Calculated properties

According to HSE06+SOC, Si0.03125Ge0.96875/Si on Si(001) has a CBO (Si relative to Si0.03125Ge0.96875) of -0.375 eV, a VBO (Si0.03125Ge0.96875 relative to Si) of 1.02 eV, a calculated band gap Eg of Si0.03125Ge0.96875 of 0.483 eV and a calculated band gap Eg of Si of 1.12 eV. At the r2SCAN+rVV10 level, Au (110) [Fm-3m] grown on BaZrO3 (100) [Pm-3m], fit 3 shows a shortest distance across the interface of 2.29 angstrom and a dipole-induced potential shift at the interface of 2.99 eV. According to TASK, ZnSiTeO6 in P312 has a calculated direct–fundamental bandgap difference (TASK) of 0.27 eV. At the r2SCAN+rVV10 level, SrTiO3 (110) [Pm-3m] grown on Ga2AsP (100) [P-4m2] [zincblende (110)], fit 4 shows a work of interfacial separation of 0.743 J m⁻², a shortest distance across the interface of 1.62 angstrom and a dipole-induced potential shift at the interface of -0.274 eV. At the derived from HSE06 and from an estimate of the branch point (r2SCAN) level, InMg2NS4Zn2 in Pca2_1, orthorhombic shows a shifted CNL position E_CNL − EC of 0.39 eV. At the r2SCAN+rVV10 level, SrO (100) [Fm-3m] grown on SrIn2P2 (0001) [P6_3/mmc] shows a work of interfacial separation of 0.759 J m⁻², a shortest distance across the interface of 2.18 angstrom and a dipole-induced potential shift at the interface of -2.84 eV. According to r2SCAN+rVV10 with HSE06 band edges, a La2O3 (01-11) [P-3m1]/GaGeTe (0001) [R-3m] junction, fit 2 has a VBO (La2O3 relative to GaGeTe) of -1.38 eV and a CBO (La2O3 relative to GaGeTe) of 3.09 eV. At the r2SCAN meta-GGA level, a film of Gd3Si5 on InAs (100) shows an interfacial energy σ of -0.00717 J m⁻². At the r2SCAN+rVV10 with HSE06 band edges level, P2/c MgWO4(010) on P2/c NiWO4(010) shows a VBO (MgWO4 relative to NiWO4) of -0.743 eV and a CBO (MgWO4 relative to NiWO4) of 0.184 eV. According to r2SCAN+rVV10 with HSE06 band edges, Pm-3m SrHg(110) on Fm-3m SrF2(110), fit 2 (remark: this method failed a lab check: a barrier's change between two metals on one substrate) has a Schottky barrier height for electrons of 1.16 eV and a Schottky barrier height for holes of 7.91 eV. According to r2SCAN+rVV10, ScAlO3 (001) [Pnma] grown on CaGeN2 (100) [I-42d] has a work of interfacial separation of 3.05 J m⁻², a shortest distance across the interface of 1.90 angstrom and a dipole-induced potential shift at the interface of 1.01 eV. At the DFT (PBEsol) level, CuGaO4Zn2 in Pmn2_1, orthorhombic shows a calculated VBM–CBM gap of 0.17 eV. At the r2SCAN meta-GGA level, CuLiMg3S4 in R3m, rhombohedral shows a calculated direct band gap of 2.45 eV. According to r2SCAN meta-GGA, Be2Ni2RuTm in Cmmm, orthorhombic has a formation energy of -0.45 eV/atom. At the r2SCAN+rVV10 with HSE06 band edges level, a GaSb (110) [F-43m]/RbLaSe2 (10-14) [R-3m] junction shows a VBO (GaSb relative to RbLaSe2) of 1.41 eV and a CBO (GaSb relative to RbLaSe2) of -0.847 eV. According to r2SCAN+rVV10, Ag (111) [Fm-3m] grown on Ba3V2O8 (0001) [R-3m] (remark: this method failed a lab check: work of separation) has a work of interfacial separation of 0.440 J m⁻². At the r2SCAN+rVV10 level, NiSi2 (111) [Fm-3m] grown on SiO2 (101) [I-42d] (remark: this method failed a lab check: work of separation) shows a work of interfacial separation of 0.821 J m⁻². At the r2SCAN+rVV10 with HSE06 band edges level, a MgCl2 (0001) [P-3m1]/PtS2 (0001) [P-3m1] junction shows a VBO (MgCl2 relative to PtS2) of -3.10 eV and a CBO (MgCl2 relative to PtS2) of 2.70 eV. According to r2SCAN+rVV10, In (101) [I4/mmm] grown on RbO (011) [Immm] (remark: this method failed a lab check: work of separation) has a work of interfacial separation of 0.326 J m⁻². At the r2SCAN+rVV10 level, the interface between Cr (110) and ζ-Fe2N-structured V2C (110) shows a work of separation (WoS) of 3.90 J m⁻², a metal–substrate work of adhesion Wa (not exceeding 2σ_metal) of 3.90 J m⁻², a Young contact angle θY of 75.8 ° and an interface spacing of 1.75 angstrom. At the r2SCAN meta-GGA level, Ca2O12Pb2Ti3Zr in P4, tetragonal shows a V/N of 12.3 Å3/atom. According to r2SCAN meta-GGA, rosiaite (lead metaantimonate) has a calculated direct band gap of 3.00 eV. At the HSE06+SOC level, ZnO/Mg0.375Zn0.625O on Cd0.24Zn0.76O(10−10) (remark: this method failed a lab check: barrier for holes) shows a VBO (ZnO relative to Mg0.375Zn0.625O) of 0.278 eV. At the r2SCAN meta-GGA level, amorphous Mg2Ta2O7/GaN (remark: a learned potential made the glass) shows a density ρ of the insulating film of 5.99 g/cm^3 and an ion-clamped dielectric constant of the insulator of 3.49. At the r2SCAN+rVV10 with HSE06 band edges level, Fm-3m Na2S(110) on Fm-3m NaI(110) shows a VBO (Na2S relative to NaI) of 0.614 eV and a CBO (Na2S relative to NaI) of -0.269 eV. According to r2SCAN+rVV10 with HSE06 band edges, a Li2S (111) [Fm-3m]/Au2O3 (010) [Fdd2] junction has a VBO (Li2S relative to Au2O3) of -0.0377 eV and a CBO (Li2S relative to Au2O3) of 1.79 eV. At the r2SCAN+rVV10 with HSE06 band edges level, P63mc GaN(11-20) on Cmc21 Bi2GeO5(100) shows a VBO (GaN relative to Bi2GeO5) of 1.16 eV and a CBO (GaN relative to Bi2GeO5) of 0.829 eV. According to r2SCAN+rVV10, ZnSiN2 (100) [Pna2_1] grown on GaS (0001) [P6_3/mmc] has a work of interfacial separation of 0.390 J m⁻², a shortest distance across the interface of 3.10 angstrom and a dipole-induced potential shift at the interface of 0.268 eV. According to r2SCAN+rVV10 with HSE06 band edges, Fm-3m RbCl(100) on P3121 GeO2(10-11) has a VBO (RbCl relative to GeO2) of 1.53 eV and a CBO (RbCl relative to GeO2) of 2.39 eV. At the r2SCAN+rVV10 level, Al2GaInN4 in Pmn2_1, orthorhombic shows a V/N of 11.7 Å3/atom. According to a dielectric-dependent hybrid+SOC, the interface of Sr0.5Pb0.5TiO3 with NaSbO3, strained to LSAT (001) (remark: this method failed a lab check: barrier for electrons) has a CBO (NaSbO3 relative to Sr0.5Pb0.5TiO3) of -1.03 eV. At the r2SCAN+rVV10 with HSE06 band edges level, ZrS2 on WSi2N4 (remark: unreliable, as it has next to no gap) shows a CBO (ZrS2 relative to WSi2N4) of -2.09 eV.